cubic AgLi3F4 (space group Im-3m) | PBEsol | effective mass of electrons 0.53 mₑ
CoNiSi2 (space group Pmc21), (010) surface, 17.5 Å film | MACE-MPA-0 (machine-learned potential) | specific surface energy 2.96 J/m^2
TaMo (space group Cmmm), (100) surface, 9.6 Å film | PET-OMat-S (machine-learned potential) | specific surface energy 3.04 J/m^2
beta-manganese dioxide, tin-for-manganese substitution, 1 of 8 replaced | PBE (remark: doubtful: it includes the strain energy of another functional's geometry) | energy of substitution 1.74 eV
LaTaN2O (space group Fmmm), (110) surface, 11.2 Å film | PBEsol | EA 3.62 eV
(11-20)-oriented hexagonal IrRu surface (space group P-6m2), 8.1 Å thick layer | PBEsol | specific surface energy 3.75 J/m^2
orthorhombic Mo2WNbTa2 (space group Cmm2), hafnium-for-niobium substitution, 1 of 4 replaced | r2SCAN+D3(BJ)-ATM (remark: doubtful: it includes the strain energy of another functional's geometry) | energy of substitution 0.57 eV
ZrV2CN2 (space group P3m1), (11-20) surface, 7.6 Å film | r2SCAN | specific surface energy 2.26 J/m^2
orthorhombic AlInSb2 (space group Pmn21), neutral indium-on-aluminum antisite, 32-atom supercell, elemental reference states | PET-OMat-S (machine-learned potential) | formation enthalpy 0.05 eV
orthorhombic V2HfC3 (space group Immm) | PET-OMat-S (machine-learned potential) | polycrystalline shear modulus in the Voigt-Reuss-Hill approximation 154.0 GPa | E_Hill 387.0 GPa | highest phonon frequency at q = 0 for the cell used in the calculation 708.1 cm⁻¹ | ΔH_mix relative to HfC (Fm-3m) and VC (Fm-3m) 110 meV/atom | ν (Hill average) 0.256 | isotropic aggregate VP 7.398 km/s
LiSi2N3, thin (110)-oriented layer, approximately 9 Å thick, indexed in the unit cell of the ordered structure | PBE0@PBE | calculated minimum direct energy gap 5.917 eV
rhombohedral Ga2In3P2As3 (space group R3m) | MACE-MPA-0+D3(BJ) (machine-learned potential) | c44 22.56 GPa | ν (Hill average) 0.320 | HV (empirical estimate) 3.882 GPa